Calculated properties

[HSE06 hybrid DFT] quartz (SiO₂) in P3₂21, trigonal, Siᵢ, charge +3, spin 1/2, about C1 symmetry, nucleus: O with 2 Si at 1.60 to 1.62 Å, 3.28 Å from the atom with the most spin (remark: this charge is never the stable one): l = 1 component of the spin population in the atom's PAW sphere = 0.008 electrons